DFT results

Within DFT (r2SCAN), monoclinic Cd2AgInS4 (Cm) is found to have a volume of 25.1 Å3/atom.
tetragonal CaGa4 (I4/mmm) was studied in PET-MAD-S 1.6 (machine-learned potential), where its volume equals 19.9 Å3/atom.
Within DFT (r2SCAN), orthorhombic AgPb4 (Ccce) is found to have a volume of 29.2 Å3/atom.
monoclinic Au4In4TeSe7 (Pm) was studied in hybrid DFT (HSE06), where its volume equals 30.5 Å3/atom.
Within DFT (r2SCAN), rhombohedral MgZr3 (R-3m) is found to have a volume of 23.4 Å3/atom.
KAg3ZrSe4 (P-43m) was studied in DFT (LDA), where its volume equals 27.6 Å3/atom.
Within DFT (r2SCAN), monoclinic FeCoPd2Ni5 (Cm) is found to have a volume of 11.8 Å3/atom.
tetragonal SrCuNiP2 (I-4m2) was studied in SevenNet-l3i5 (machine-learned potential), where its volume equals 16.2 Å3/atom.